According to TASK on r²SCAN geometries, SiGe (F-43m) with Se replacing 3.12% of the Si atoms (7.3×10²⁰ cm⁻³) (ordered alloy, periodic array of neutral dopants, at the undoped r2SCAN lattice, site symmetry -43m, no spin-orbit coupling) (remark: not checked against measurements; its carriers are neither clearly free nor bound) has a CBM-referenced L-valley energy of the dopant-free host of 0.541 eV.

According to r²SCAN, ZnTe (F-43m) with Cu on 3.12% of the Zn sites (5.6×10²⁰ cm⁻³) (periodic array of neutral dopants, at the undoped r2SCAN+rVV10 lattice, no spin-orbit coupling) (remark: not checked against measurements) has a CBM-referenced L-valley energy of the dopant-free host of 0.355 eV and a conduction valley shift (E_L − E_c)_doped − (E_L − E_c)_undoped of 0.000 eV.

According to LAK on r²SCAN geometries, ZnTe (space group F-43m) doped with Cl to 1.1×10²¹ cm⁻³ (6.25% substitution of Te) (periodic array of neutral dopants, at the undoped r2SCAN+rVV10 lattice, no spin-orbit coupling) (remark: not checked against measurements) has a CBM-referenced L-valley energy of the dopant-free host of 0.256 eV and a conduction valley shift (E_L − E_c)_doped − (E_L − E_c)_undoped of 0.324 eV.

At the r²SCAN level, AlSb (F-43m) with C on 6.25% of the Al sites (1.1×10²¹ cm⁻³) (periodic array of neutral dopants, at the undoped r2SCAN+rVV10 lattice, no spin-orbit coupling) (remark: not checked against measurements) shows a CBM-referenced L-valley energy of the dopant-free host of 0.229 eV, a conduction valley offset ΔE_Γ from the band edge (undoped host) of 0.626 eV and a doping-induced shift of the Γ valley relative to the conduction band edge of 0.218 eV.

At the HSE06 on r²SCAN geometries level, GaSb (F-43m) with Sn on 6.25% of the Ga sites (1.1×10²¹ cm⁻³) (periodic array of neutral dopants, at the undoped r2SCAN+rVV10 lattice, no spin-orbit coupling) (remark: not checked against measurements) shows a CBM-referenced L-valley energy of the dopant-free host of 0.178 eV, a conduction valley shift (E_L − E_c)_doped − (E_L − E_c)_undoped of -0.001 eV, an E_c(0.81 ΓX) − E_CBM in the undoped host of 0.527 eV and a change with doping in the height above the conduction band edge of the valley lying 0.81 of the way from Γ to X of -0.054 eV.

According to TASK on r²SCAN geometries, AlSb (space group F-43m) doped with O to 1.1×10²¹ cm⁻³ (6.25% substitution of Sb) (periodic array of neutral dopants, at the undoped r2SCAN+rVV10 lattice, site symmetry 3m, no spin-orbit coupling) (remark: not checked against measurements) has a CBM-referenced L-valley energy of the dopant-free host of 0.373 eV and a conduction valley offset ΔE_Γ from the band edge (undoped host) of 0.956 eV.